Crystal & Symmetry & Case & Method & Remark & Mean atomic volume [Å3/atom] \\
\hline
AlInGa₂O₆ & P3̄m1, no. 164 & - & SevenNet-l3i5+D3(BJ) (machine-learned potential) & - & 10.8 \\
Li₃PS₂Se₂ & Fmm2, no. 42 & -3% uniaxial strain along [001] & GGA-PBE & - & 21.5 \\
LiIn₃ & P6₃/mmc, no. 194 & - & GGA-PBE & - & 23.9 \\
PbZrO₂Se & P4/mmm, no. 123 & at 10 GPa & MACE-MPA-0 (machine-learned potential) & - & 18.0 \\
AuIn₃ & C2/m, no. 12 & -2.25% biaxial strain in the (001) plane & PET-MAD-S 1.6 (machine-learned potential) & doubtful: it relaxed to a cell whose proportions differ from the given one's by over 8% & 24.3 \\
HfZrN₂ & P6̄m2, no. 187 & - & SCAN & - & 11.7 \\
TaNb₃N₄ & Pmm2, no. 25 & +3% biaxial strain in the (001) plane & PET-OMat-S (machine-learned potential) & - & 11.6 \\
Al₂PAs & P3m1, no. 156 & +3% biaxial strain in the (0001) plane & PBE+D3(BJ) & - & 22.5 \\
WAs & I4₁md, no. 109 & - & DFT-LDA & - & 15.8 \\
PbSnSe2 & P4mm & - & DFT-LDA & - & 25.7 \\
Pd2ZnBi & Fm-3m & - & GGA-PBEsol & - & 17.2 \\
Hg8S5Se3 & P3m1 & +1.6% uniaxial strain along [0001] & PET-OMAD-S (machine-learned potential) & - & 26.7 \\
In₂PAs & P4̄m2, no. 115 & - & MACE-MPA-0 (machine-learned potential) & - & 28.1 \\
WSnS₃Te & P2₁/m, no. 11 & - & vdW-DF-C09 & - & 22.6 \\
Ge₂Sn₃Si₃ & R3m, no. 160 & at 2 GPa & GGA-PBEsol & - & 25.2 \\
InGa₂N₃ & P6₃mc, no. 186 & +3% uniaxial strain along [11-20] & GFN1-xTB (tight binding) & - & 14.5 \\